Simulation summary

Calculations on CdBeS2 (space group I-42d) with r2SCAN, at 0 K, by one route yield a spontaneous polarisation of 0 μC/cm².

With r2SCAN, at 0 K, by one route, we obtain for NaCaYMoO6 (space group P21) a spontaneous polarisation of 24.3 μC/cm².

With r2SCAN, at 0 K, by one route, we obtain for KNaNb2O6 (space group Pm) a spontaneous polarisation of 49.6 μC/cm². In experiments on Na0.5K0.5NbO3 (alloy, perovskite, Amm2), the spontaneous polarisation is 21 μC/cm² (298 K, saturated polarization at 80 kV/cm, c-axis textured film on Pt80Ir20, P-E hysteresis loop).

With r2SCAN, at 0 K, by one route, we obtain for NaLuMgMoO6 (space group P21) a spontaneous polarisation of 22.5 μC/cm².

With r2SCAN+rVV10, at 0 K, by one route, we obtain for CuZn2GaTe4 (space group I-42m) a spontaneous polarisation of 0 μC/cm².